Simulation summary

Compound	Symmetry	System	Functional	Result
HfZrO4	Pc	La on Zr's site next to N on O's site, polar orthorhombic phase, Hf and Zr in alternate (001) planes, charge +1, spin 1/2, on the O site with 2 Hf and 2 Zr at a mean 2.19 Å, about C1 symmetry	PBEsol on HSE06 geometries	sum of Hf atomic spin populations 0.01 electrons; sum of La atomic spin populations 0.01 electrons; sum of N atomic spin populations 0.59 electrons; sum of O atomic spin populations 0.40 electrons; sum of Zr atomic spin populations 0.00 electrons
monoclinic hafnium(IV) oxide	P2₁/c	Ta–Si complex (Ta(Hf)–Si(Hf)), q = 0, S = 1/2, approximately C1 symmetry	r²SCAN on HSE06 geometries	sum of Hf atomic spin populations 0.04 electrons; sum of O atomic spin populations 0.34 electrons; sum of Si atomic spin populations 0.60 electrons; sum of Ta atomic spin populations 0.02 electrons